First-principles data

| crystal | case | functional | remark | ¹⁷O quadrupole coupling constant (C_Q) [MHz] |
|---|---|---|---|---|
| amorphous InGaZnO4 | O atom (bonded to 2 In and 1 Ga; to 2 In, 1 Ga and 1 Zn without the defect; 3.15 Å from the defect) at an O vacancy (charge 0; the missing O was bonded to 2 Ga and 1 Zn; nearest metals Ga at 1.4 Å, Ga at 1.5 Å, Zn at 2.8 Å, In at 2.9 Å and In at 3.4 Å) | HSE06 on r²SCAN geometries | such values missed their lab check; a learned potential made the glass; includes a lasting rearrangement of the glass | 5.48 |